[DFT (LDA)] titania(B), (001) slab, thickness t = 19.0 Å (remark: doubtful: it includes the strain energy of another functional's geometry): E_surf = 0.89 J/m2; vs measured: TiO2 (rutile, P42/mnm): mean surface energy = 2.2 J/m² (calorimetry)
[DFT (r2SCAN)] CsSbF6 in R-3, (11-20) surface, 3.8 Å film: E_surf = 0.12 J/m2